Ta2W3 (space group R-3m), neutral V_{W} (next to 6 Ta and 2 W), periodic cell with 35 atoms; r2SCAN; near-Fermi-level density of states (DOS, window half-width ≈ 0.4 eV): 0.512 states/eV per atom
Nb8V (space group I4/mmm); vdW-DF3-opt2; near-Fermi-level density of states (DOS, window half-width ≈ 0.4 eV): 1.447 states/eV per atom
L21 FeCo2Ga, Cu_{Fe}, site fraction 1/8; PBEsol; near-Fermi-level density of states (DOS, window half-width ≈ 0.4 eV): 0.569 states/eV per atom; spin polarization near EF: -14.07 %; M_tot per cell: 35.23 Bohr magnetons; maximum spin magnetic moment on a single atom: 2.757 Bohr magnetons
Hf3SSe3Te2 (space group P3m1); r2SCAN+rVV10; near-Fermi-level density of states (DOS, window half-width ≈ 0.4 eV): 0.171 states/eV per atom